First-principles data

formula; case; method; remark; result
F⁻ binding to [SnF(H2O)5]³⁺ in water to give [SnF2(H2O)4]²⁺ and H2O; -; DLPNO-CCSD(T)/CBS//B3LYP-D4 plus ωB97M-V/SMD solvation with no outer waters; "the same calculation in ωB97M-V/SMD missed its lab check; the method's mean absolute error on like measurements is 9.5 log units"; log10 of the binding constant at 25 °C 31.3
complexation equilibrium [Fe(H2O)6]²⁺ + C6H4O2²⁻ ⇌ [Fe(C6H4O2)(H2O)4] + 2 H2O in water; ligand, in any protonation state: catecholate; r2SCAN-D4/SMD//B3LYP-D4 with no outer waters; "the same calculation in ωB97M-V/SMD missed its lab check; the method's mean absolute error on like measurements is 8.8 log units"; log10 of the binding constant at 25 °C 25.0
[In(H2O)6]³⁺ + C2H3N4⁻ ⇌ [In(C2H4N4)(OH)(H2O)4]²⁺ + H2O in water; ligand, in any protonation state: 3-amino-1,2,4-triazole; PBE0-D3(BJ)/SMD//B3LYP-D4 with no outer waters; "the same calculation in ωB97M-V/SMD missed its lab check; the method's mean absolute error on like measurements is 8.8 log units"; log10 of the binding constant at 25 °C 23.5
aqueous-phase ligand exchange [Co(C2H4NO2)(H2O)4]⁺ + C2H4NO2⁻ → [Co(C2H4NO2)2(H2O)2] + 2 H2O; ligand, in any protonation state: glycinate; r2SCAN-D4/SMD//B3LYP-D4 with 12 explicit outer waters; "the same calculation in ωB97M-V/SMD missed its lab check; the method's mean absolute error on like measurements is 1.9 log units"; log10 of the binding constant at 25 °C 4.9
reaction of [Zn(H2O)6]²⁺ with CN⁻ in water to give [Zn(CN)(H2O)5]⁺ and H2O; ligand, in any protonation state: cyanide; r2SCAN-D4/SMD//B3LYP-D4 with 12 explicit outer waters; "the same calculation in ωB97M-V/SMD missed its lab check; the method's mean absolute error on like measurements is 1.9 log units"; log10 of the binding constant at 25 °C 7.4
[Ru(H2O)6]³⁺ + C2H4N4 ⇌ [Ru(C2H4N4)(H2O)5]³⁺ + H2O in water; ligand, in any protonation state: 3-amino-1,2,4-triazole; ωB97M-V/C-PCM//B3LYP-D4 with no outer waters; the same calculation in ωB97M-V/SMD missed its lab check; log10 of the binding constant at 25 °C 16.4
the aqueous equilibrium [Cd(H2O)7]²⁺ + C2H8N2 ⇌ [Cd(C2H8N2)(H2O)4]²⁺ + 3 H2O; ligand, in any protonation state: ethylenediamine; DLPNO-CCSD(T)/CBS//B3LYP-D4 plus ωB97M-V/SMD solvation with no outer waters; "the same calculation in ωB97M-V/SMD missed its lab check; the method's mean absolute error on like measurements is 9.5 log units"; log10 of the binding constant at 25 °C 13.1
[In(C3H4N2)(H2O)5]³⁺ + C3H4N2 ⇌ [In(C3H4N2)2(H2O)4]³⁺ + H2O in water; ligand, in any protonation state: imidazole; ωB97M-V/SMD//B3LYP-D4 with no outer waters; "this method missed its lab check; the method's mean absolute error on like measurements is 8.1 log units"; "log10 of the binding constant at 25 °C 4.5; standard Gibbs energy of reaction at 25 °C -25.7 kJ/mol"
reaction of [Pt(H2O)4]²⁺ with C2H2N3⁻ in water to give [Pt(C2H3N3)(OH)(H2O)2]⁺ and H2O; ligand, in any protonation state: 1,2,4-triazole; PBE0-D3(BJ)/SMD//B3LYP-D4 with no outer waters; "the same calculation in ωB97M-V/SMD missed its lab check; the method's mean absolute error on like measurements is 8.8 log units"; log10 of the binding constant at 25 °C 29.8
the aqueous equilibrium [Ni(H2O)6]²⁺ + C3H6NO3⁻ ⇌ [Ni(C3H6NO3)(H2O)4]⁺ + 2 H2O; ligand, in any protonation state: L-serinate; r2SCAN-D4/SMD//B3LYP-D4 with 12 explicit outer waters; "the same calculation in ωB97M-V/SMD missed its lab check; the method's mean absolute error on like measurements is 1.9 log units"; log10 of the binding constant at 25 °C 11.5
reaction of [Pt(H2O)4]²⁺ with C3H3N2⁻ in water to give [Pt(C3H4N2)(OH)(H2O)2]⁺ and H2O; ligand, in any protonation state: pyrazole; LC-ωPBE-D3(BJ)/SMD//B3LYP-D4 with no outer waters; "the same calculation in ωB97M-V/SMD missed its lab check; the method's mean absolute error on like measurements is 8.8 log units"; log10 of the binding constant at 25 °C 35.9
aqueous equilibrium [AsCl3] + Cl⁻ ⇌ [AsCl4]⁻; -; ωB97M-V/C-PCM//B3LYP-D4 with no outer waters; the same calculation in ωB97M-V/SMD missed its lab check; log10 of the binding constant at 25 °C 0.6
[Ga(H2O)6]³⁺ + CH4N2O ⇌ [Ga(CH4N2O)(H2O)5]³⁺ + H2O in water; ligand, in any protonation state: urea; PBE0-D3(BJ)/SMD//B3LYP-D4 with 12 explicit outer waters; "the same calculation in ωB97M-V/SMD missed its lab check; the method's mean absolute error on like measurements is 2.2 log units"; log10 of the binding constant at 25 °C -0.1
ligand substitution [Ni(CH2N5)(H2O)5]⁺ + CH2N5⁻ → [Ni(CH2N5)2(H2O)4] + H2O in aqueous solution; ligand, in any protonation state: 5-aminotetrazolate; PBE0-D3(BJ)/SMD//B3LYP-D4 with 12 explicit outer waters; "the same calculation in ωB97M-V/SMD missed its lab check; the method's mean absolute error on like measurements is 2.2 log units"; log10 of the binding constant at 25 °C 3.6
reaction of [Hg(H2O)6]²⁺ with NO3⁻ in water to give [Hg(NO3)(H2O)5]⁺ and H2O; ligand, in any protonation state: nitrate; ωB97M-V/SMD//B3LYP-D4 with 12 explicit outer waters plus a DLPNO-CCSD(T) correction found without them; "the same calculation in ωB97M-V/SMD missed its lab check; the method's mean absolute error on like measurements is 2.3 log units"; log10 of the binding constant at 25 °C 2.9
reaction [SbF4(H2O)]⁻ + F⁻ ⇌ [SbF5]²⁻ + H2O in aqueous solution; -; PBE0-D3(BJ)/SMD//B3LYP-D4 with 12 explicit outer waters; "the same calculation in ωB97M-V/SMD missed its lab check; the method's mean absolute error on like measurements is 2.2 log units"; log10 of the binding constant at 25 °C -3.8